Calculated properties

compound	symmetry	case	functional	remark	result
theta-Al2O3	C2/m	N on O's site next to Si on Al's site, charge +1, spin 1/2, on the Al site with 4 O at a mean 1.77 Å and the O site with 3 Al at a mean 1.79 Å, about C1 symmetry, nucleus: O with 3 Al at 1.77 to 1.88 Å, 2.58 Å from the atom with the most spin	PBEsol on HSE06 geometries	-	isotropic ¹⁷O hyperfine coupling a -17.9 MHz; axial ¹⁷O hyperfine coupling b (A∥ = a + 2b) -15.9 MHz; quadrupole coupling eQVzz/h of ¹⁷O 2.08 MHz; net spin on the atom (in its Voronoi cell) 0.096 electrons
one N atom on free-standing monolayer h-BN with a four-atom hole (one N and its three neighbours) whose 6 rim atoms are replaced by O	-	where it lands	HSE06-D3(BJ) on r²SCAN+rVV10 geometries	-	net spin moment 3 μB; theoretical gap between the filled and empty levels at Γ (in a periodic sheet of 68 atoms) 4.92 eV
(101) surface of α-cristobalite SiO2 with 4.9 Q³ silanols/nm²	-	band of the O-H stretch of OH bonded to Hf and Si (one mode per cell) at the reacting site after the step O-H* + Hf(OEt)4 → O-Hf(OEt)3* + EtOH, 1.6 nm² surface cell	rev-vdW-DF2	the product may have lower forms	mean length of the stretching bonds 0.980 Å
amorphous form of HfOF2	-	reaction Hf* + 4 F* + 4 HBr(g) → Hf vacancy + HfBr4(g) + 4 HF(g) at a top Hf atom (originally bonded to 6 F), 1.39 nm² supercell	ωB97M-V//r²SCAN+rVV10	r2SCAN+rVV10 missed its lab check on which materials etch; one site of one small amorphous model	overall reaction energy per atom removed 3.83 eV
hydroxylated rutile SnO2(110), with 4.7 terminal OH and 4.7 bridging OH per nm²	-	reaction O-SnI3* + H2O → O-SnI2(OH)* + HI (co-reactant's ligand exchange; following O-H* + SnI4 → O-SnI3* + HI; the grafted Sn is bonded to one O and one OH of the surface), cell area 1.29 nm²	r²SCAN+rVV10	sensitive to the slab's thickness; the saddle may be that of another motion; charges from the smooth valence density	Bader charge of the reacting Sn atom at the transition state 1.98 e; Bader charge of the reacting I atom at the transition state 0.04 e; Bader charge of the reacting O atom at the transition state -1.21 e; Bader charge of the reacting H atom at the transition state -0.02 e
bare r-TiO2(110) (r = rutile)	-	reaction Ti(Me2amd)* + H(Me2amd)(g) → Ti(Me2amd)2* + H* (on O) (Me2amd = N,N'-dimethylacetamidinate) at a top Ti atom (originally bonded to 5 O), 1.15 nm² supercell	rev-vdW-DF2//r²SCAN+rVV10	not checked against measurements; a state may be metastable; crowded by its periodic images; sensitive to the slab's thickness	reaction energy of the ligand's uptake -0.14 eV
the reaction CH3CH2I* → C2H5* + I* on Mo(110) precovered with 2.9 (CH3)3CN per nm²	-	1.75 nm² cell	optB88-vdW//rev-vdW-DF2	the same calculation in rev-vdW-DF2 missed its lab check on clean surfaces' barriers; the clean surface's cell may differ in width	energy of the transition state less that on the clean surface, both relative to the gas 0.42 eV
pristine Au(111)	-	ordered monolayer of the phosphonic acid C11H25O3P (R-PO(OH)2 → RPO3H* + ½ H2, R = undecyl), grafting density 3.43 molecules/nm², 1 per simulation cell	r²SCAN+rVV10 on rev-vdW-DF2 geometries	not checked against measurements; without the herringbone reconstruction	reaction energy per molecule (from the uncoated surface and the gas, negative if favourable) -1.37 eV; work function of the uncoated surface 5.26 eV